First-principles data

When Mn diffusion in the Rh bulk is calculated with DFT-PBEsol (remark: the same calculation in r2SCAN missed its lab check), the E_a (diffusion, incl. any defect formation) is 3.91 eV.
When Al diffusion along the Σ7 (111) twist grain boundary in fcc Cu is calculated with DFT-r2SCAN (remark: this method missed its lab check), the diffusion activation energy along [3-2-1], including any defect formation is 1.45 eV, the diffusion activation energy along [14-5], including any defect formation is 1.46 eV, the activation energy difference relative to bulk diffusion, along the easiest direction is -0.43 eV and the minimum Q_gb plus segregation energy, relative to lattice diffusion is -0.51 eV.
We ran DFT-PBEsol on F diffusion along the (11-24)[1-100] symmetric tilt grain boundary in hcp Ru (remark: the same calculation in r2SCAN missed its lab check) and found that its diffusion activation energy along [1-100], including any defect formation is 1.44 eV, its diffusion activation energy along [22-4-3], including any defect formation is 1.34 eV, its activation energy difference relative to bulk diffusion, along the easiest direction is -0.58 eV and its minimum Q_gb plus segregation energy, relative to lattice diffusion is -2.55 eV.